{"compound": "NiCu5", "space_group": "C2/m, monoclinic", "method": "DFT-LDA", "density of electronic states g(E) within roughly 0.2 eV on either side of the Fermi level [states/eV per atom]": 0.401}
{"compound": "ordered CdSn0.5Ge0.5O3", "space_group": "R3, rhombohedral", "method": "MACE-MPA-0 (machine-learned potential)", "cell volume per atom [Å³/atom]": 12}
{"compound": "alpha-Ga2O3", "system": "(0001) surface, 9.0 Å thick film", "method": "DFT (r2SCAN)", "electron affinity (EA) [eV]": 3.5, "measured": "Ga2O3 (C2/m): electron affinity 4 eV"}
{"compound": "NaSbSeTe", "space_group": "R3m, rhombohedral", "system": "neutral selenium-on-antimony antisite defect, 28-atom supercell, elemental reference states", "method": "SevenNet-l3i5 (machine-learned potential)", "energy of formation [eV]": 0.9}